DFT results

## TiNb6Rh [Cmmm]
r2SCAN meta-GGA results
μ0M: 0.066 T
spin polarization of the density of states at the Fermi level: -5 %

## Rb2Sr2NpO6 [C2/m]
r2SCAN meta-GGA results
μ0M: 0.053 T

## Y5Sc [Amm2]
r2SCAN meta-GGA results
μ0M: 0.24 T
spin polarization of the density of states at the Fermi level: -6 %

## Sc6MnP2 [P-62m]
r2SCAN meta-GGA results
μ0M: 0.10 T
spin polarization of the density of states at the Fermi level: 45 %